DFT results

TiN(111), with a full layer of F in the places of the next N, recoil ejection of F from the surface, outward normal impulse on the fluorine atom, bound to the surface via 3 titanium neighbors and recessed 0.02 Å from the highest atom, 0.93 nm² simulation cell at 0 K by r²SCAN molecular dynamics (remark: not checked against measurements) -> outward kinetic energy left to the F once it has escaped (estimated after a recoil of 7.286 eV) 0.38 eV, outward kinetic energy left to the F once it has escaped (estimated after a recoil of 9.295 eV) 2.44 eV
hydroxylated (101) face of α-cristobalite (SiO2) bearing 4.9 Q³ silanols per nm², etch step (*O)3SiF + HF(g) + H2O(g) → (*O)2SiF2 + *OH + H2O(g) (HF breaking the Si-O back bond, with H2O as the proton's relay; biaxially strained by -2%), 1.57 nm² surface cell by HSE06-D3(BJ)//r²SCAN+rVV10 with a ωB97M-V cluster correction (remark: r2SCAN+rVV10 missed its lab check on barriers) -> activation barrier (from the adsorbed state) 1.41 eV, transition-state energy (relative to the separated reactants) 0.22 eV, reverse barrier (from the adsorbed products) 0.62 eV
reaction Ni(PF3)4(g) + Si2Cl6(g) + 3 H2(g) → NiSi2(s) + 4 PF3(g) + 6 HCl(g) by optB88-vdW//rev-vdW-DF2 (remark: this method missed its lab check, putting depositions too far uphill) -> reaction free energy with each gas at 1 bar (400 °C) 0.13 eV
single H substituting for one O in amorphous In–Ti oxide of composition In:Ti = 5:1, per-site values, averaged by r2SCAN (remark: a learned potential made the glass; not checked against measurements; leaves out levels buried in the valence band, so may be too shallow; some of its traps are shallow in r2SCAN, and may ionise in a larger cell) -> filled Kohn-Sham defect level relative to the conduction band minimum (charge -1) -0.49 eV